Calculated properties

MoCs2F5 (P4/mmm) by vdW-DF2 (remark: not the ground state) → largest spin moment on one atom 2.509 μB
Pt (Fm-3m), +1% uniaxial strain along [111] by PBEsol → resistivity from phonons at 300 K (in the basal plane) 7.726 μΩ cm, resistivity from phonons at 300 K (along c) 8.236 μΩ cm, electron-phonon coupling constant λ 0.538, electrons' mean free path at 300 K 5.898 nm; vs measured: unstrained Pt (Fm-3m): resistivity = 9.81 μΩ cm (bulk), electron–phonon coupling constant = 0.6 (empirical, from tunnelling, Tc and specific heat); unstrained Pt (fcc, Fm-3m): resistivity = 9.83 μΩ cm (293 K)
TiSiC2 (P-4m2) by r2SCAN → electron effective mass 0.52 electron masses
Zn2RhY3 (P4/mmm) by r2SCAN → volume 21.7 Å³ per atom